{"formula": "a-InGaZnO4 (cooling rate 270 K/ps)", "case": "O atom (bonded to 3 In and 1 Zn; 3.90 Å from the defect) at interstitial H (charge +1; as a hydroxyl; nearest metals Zn at 2.6 Å, Zn at 2.6 Å, Zn at 2.7 Å, In at 2.9 Å and Ga at 3.1 Å)", "xc": "LAK on r2SCAN geometries", "remark": "such values missed their lab check; a learned potential made the glass", "electric quadrupole coupling constant C_Q of the O-17 nucleus [MHz]": -2.98}
{"formula": "amorphous In-Zn oxide (In:Zn = 5:1)", "case": "O atom (bonded to 2 In and 2 Zn; 3.85 Å from the defect) at interstitial H (charge -1; as H on metal; nearest metals In at 1.9 Å, In at 2.0 Å, In at 2.2 Å, In at 3.2 Å and Zn at 3.3 Å)", "xc": "LAK on r2SCAN geometries", "remark": "such values missed their lab check; a learned potential made the glass; usually not the lowest form at this charge; the sign means little, as η is near 1", "electric quadrupole coupling constant C_Q of the O-17 nucleus [MHz]": -2.23}
{"formula": "amorphous In-Ga-Zn oxide (In:Ga:Zn = 2:3:1)", "case": "O atom (bonded to 2 In and 1 Ga; 1.64 Å from the defect) at interstitial H (charge -1; as a hydroxyl; nearest metals Zn at 2.5 Å, Ga at 2.6 Å, In at 2.8 Å, In at 2.9 Å and In at 3.0 Å)", "xc": "LAK on r2SCAN geometries", "remark": "such values missed their lab check; a learned potential made the glass; metals trap two of the electrons, and in HSE06 such forms are almost never as stable as charge +1; includes a lasting rearrangement of the glass", "electric quadrupole coupling constant C_Q of the O-17 nucleus [MHz]": 3.49}
{"formula": "amorphous Ga-Zn-O with Ga:Zn = 1:5", "case": "O atom (bonded to 4 Zn; 2.79 Å from the defect) at an O vacancy holding one H (charge -1; as H on metal; the missing O was bonded to 1 Ga and 3 Zn; nearest metals Zn at 1.4 Å, Zn at 1.9 Å, Zn at 2.0 Å, Ga at 2.3 Å and Zn at 3.3 Å)", "xc": "r2SCAN", "remark": "such values missed their lab check; a learned potential made the glass; it may ionize in a larger cell; metals trap two of the electrons, and in HSE06 such forms are almost never as stable as charge +1", "electric quadrupole coupling constant C_Q of the O-17 nucleus [MHz]": 1.65, "electric field gradient asymmetry parameter": 0.18}
{"formula": "amorphous In-Ga-Zn oxide (In:Ga:Zn = 4:2:3)", "case": "O atom (bonded to 2 In and 1 Ga; 2.87 Å from the defect) at an O vacancy (charge +2; the missing O was bonded to 2 In and 2 Zn; nearest metals In at 2.2 Å, Zn at 2.3 Å, Zn at 2.4 Å, In at 2.5 Å and In at 3.4 Å)", "xc": "HSE06 on r2SCAN geometries", "remark": "such values missed their lab check; a learned potential made the glass", "electric quadrupole coupling constant C_Q of the O-17 nucleus [MHz]": 5.83}
{"formula": "amorphous In-Ga-Zn oxide (In:Ga:Zn = 1:3:2)", "case": "O atom (bonded to 2 Ga and 1 Zn; 3.79 Å from the defect) at interstitial H (charge +1; as a hydroxyl; nearest metals Ga at 2.4 Å, Zn at 2.5 Å, Zn at 2.8 Å, Zn at 2.9 Å and Zn at 2.9 Å)", "xc": "r2SCAN", "remark": "such values missed their lab check; a learned potential made the glass", "electric quadrupole coupling constant C_Q of the O-17 nucleus [MHz]": 5.46, "electric field gradient asymmetry parameter": 0.55}
{"formula": "amorphous In-Zn-O with In:Zn = 2:1", "case": "O atom (bonded to 2 In and 1 Zn at 1.89 to 2.09 Å), defect-free, melt-quenched sample 2", "xc": "r2SCAN with semicore states", "remark": "such values missed their lab check; a learned potential made the glass", "electric quadrupole coupling constant C_Q of the O-17 nucleus [MHz]": 5.17}
{"formula": "amorphous mixed oxide of indium, gallium and zinc in the atomic proportions 10:1:1", "case": "O atom (bonded to 4 In at 2.12 to 2.37 Å), defect-free, melt-quenched sample 1", "xc": "HSE06 on r2SCAN geometries", "remark": "such values missed their lab check; a learned potential made the glass", "electric quadrupole coupling constant C_Q of the O-17 nucleus [MHz]": 2.64}
{"formula": "amorphous In2O3", "case": "O atom (bonded to 3 In; to 4 In without the defect; 3.21 Å from the defect) at an O vacancy (charge +2; the missing O was bonded to 4 In; nearest metals In at 2.2 Å, In at 2.5 Å, In at 2.9 Å, In at 3.0 Å and In at 3.6 Å)", "xc": "r2SCAN", "remark": "such values missed their lab check; a learned potential made the glass", "electric quadrupole coupling constant C_Q of the O-17 nucleus [MHz]": 3.51, "electric field gradient asymmetry parameter": 0.32}
{"formula": "amorphous In-Ga oxide (In:Ga = 3:1)", "case": "O atom (bonded to 3 In; to 4 In without the defect; 2.81 Å from the defect) at an O vacancy holding one H (charge -1; as H on metal; the missing O was bonded to 1 In and 2 Ga; nearest metals Ga at 1.8 Å, In at 2.0 Å, Ga at 2.7 Å, Ga at 3.0 Å and Ga at 3.5 Å)", "xc": "HSE06 on r2SCAN geometries", "remark": "such values missed their lab check; a learned potential made the glass; it may ionize in a larger cell; metals trap two of the electrons, and in HSE06 such forms are almost never as stable as charge +1", "electric quadrupole coupling constant C_Q of the O-17 nucleus [MHz]": 3.46}
{"formula": "amorphous mixed oxide of indium, gallium and zinc in the atomic proportions 1:2:1", "case": "O atom (bonded to 2 Ga and 1 Zn; 2.71 Å from the defect) at an O vacancy (charge 0; the missing O was bonded to 3 Ga; nearest metals Ga at 1.6 Å, Ga at 1.6 Å, Ga at 2.4 Å, Ga at 3.2 Å and Zn at 3.4 Å)", "xc": "HSE06 on r2SCAN geometries", "remark": "such values missed their lab check; a learned potential made the glass", "electric quadrupole coupling constant C_Q of the O-17 nucleus [MHz]": 5.77}
{"formula": "amorphous In-Zn oxide (In:Zn = 1:5)", "case": "O atom (bonded to 1 In and 3 Zn at 1.89 to 2.41 Å), defect-free, quenched sample 2", "xc": "HSE06 on r2SCAN geometries", "remark": "such values missed their lab check; a learned potential made the glass", "electric quadrupole coupling constant C_Q of the O-17 nucleus [MHz]": 3.97}